Computed values

formula	case	theory	remark	result
a-GaZnO (Ga:Zn = 1:5)	Ga atom (bonded to 4 O; 3.61 Å from the defect) at an O vacancy (charge +2; the missing O was bonded to 4 Zn; nearest metals Zn at 1.6 Å, Zn at 1.9 Å, Zn at 2.2 Å, Zn at 2.5 Å and Zn at 3.1 Å)	LAK on r2SCAN geometries	such values missed their lab check; a learned potential made the glass; includes a lasting rearrangement of the glass	⁷¹Ga QCC (C_Q) 13.3 MHz
a Ge dangling bond (backed by two Ge and one O) near the interface of HfO2 on Ge(001)	0.4 Å into the Ge from interface 2, the lower (001) face of Ge against HfO2, total charge 0, reaction: among the atoms of Ge-H + HF, a step that breaks Ge-H, O-Hf, Hf-O, O-H and Hf-F and forms Ge-F, Hf-O and H-H	HISS	one path at one site in one model; an end point may not be fully relaxed; may include a change elsewhere in the stack; not checked against measurements	final-state energy minus the summed energies of the separate neutral passivated site and gas-phase HF molecule 0.19 eV
GaF3(01-12) at its fivefold site	ligand transfer F* + SOCl2 → Cl* + SOFCl, which hands Cl to a top Ga atom (originally bonded to 5 F), 2.01 nm² cell	ωB97M-V//r2SCAN+rVV10	r2SCAN+rVV10 missed its lab check on barriers; the barrier may be largely the molecule's release from another site	activation energy from the adsorbed state 1.00 eV; transition-state energy vs. reactants at infinite separation -0.49 eV; reverse activation energy from the adsorbed products 0.42 eV
a-InZnO (In:Zn = 2:1)	H atom (neighbours In at 1.80 Å (which has 4 O), In at 1.87 Å (5 O); nearest O at 2.81 and 2.88 Å) at an O vacancy holding one H (charge +1; as H on metal; the missing O was bonded to 3 In; nearest metals In at 1.7 Å, In at 2.0 Å, In at 3.3 Å, Zn at 3.5 Å and In at 3.6 Å)	HSE06 on r2SCAN geometries	such values missed their lab check, which had only other elements; a learned potential made the glass; includes a lasting rearrangement of the glass	C_Q(²H) 0.086 MHz; electric-field-gradient (EFG) asymmetry η 0.11